First-principles data

orthorhombic Sn₃Ti₃Ta₂Zr (space group No. 38) was studied in HSE06, where its ΔE_f equals -0.25 eV atom⁻¹. hexagonal ZnNi₆Ge (space group No. 187) was studied in PBEsol+DMFT, where its maximum PM-phase persistent d-shell moment equals 0.163 Bohr magnetons, its largest instantaneous d-electron local moment equals 0.997 Bohr magnetons and its quasiparticle mass enhancement factor m*/m_b equals 1.748. rhombohedral HfSeHBr (space group No. 160) was studied in GW (G0W0 from HSE06), where its calculated energy band gap equals 3.24 eV. Within AM05, cubic Rh₂NbMg (space group No. 225) is found to have a density of electronic states g(E) within roughly 0.2 eV on either side of the Fermi level of 0.804 states/eV per atom and a Fermi-surface average of v_F of 2.786 10⁵ m/s.